{"formula": "wurtzite AlN", "case": "S_N-O_N complex, charge +1, spin 1/2, about C1 symmetry, nucleus: Al with 4 N at 1.88 to 1.91 Å, 3.25 Å from the atom with the most spin", "xc": "PBEsol on HSE06 geometries", "remark": "this charge is never the stable one", "quadrupole coupling eQVzz/h of ²⁷Al [MHz]": -1.37, "net spin on the atom (in its Voronoi cell) [electrons]": 0.011}